Crystal, Symmetry, Case, Functional, Density of states within about 0.4 eV of the Fermi level [states/eV per atom]
Ni6In2SnSb, P2, "In-site Al (AlIn) (site 2 of 2), 1-in-6 replacement", PBEsol, 0.614
Ca2Rh3CuSb4, C222, "Na substituting for Ca, 1 in 6", PBEsol, 0.550
Y3Pd2Zn, P4/mmm, "Pd-site Co (CoPd), 1-in-8 replacement", AM05, 0.724
ordered Hf0.5Zr0.5Ta2, F-43m, "neutral Hf-on-Zr antisite defect (HfZr), simulation box of 24 atoms", r2SCAN, 1.861
CaRuO3 (calcium ruthenium trioxide), P6_322, "Ca-site Na (NaCa), 1-in-6 replacement", AM05, 0.559
Mg9InSn2, P4/mmm, -, r2SCAN, 0.362
Ba4PdSeI2, P2/m, "neutral Se-on-Pd antisite defect (SePd), simulation box of 32 atoms", PBEsol, 0.661
PtCu6Zn, P-6m2, "Cu-site Au (AuCu) (site 1 of 2), 1-in-18 replacement", HSE06, 0.261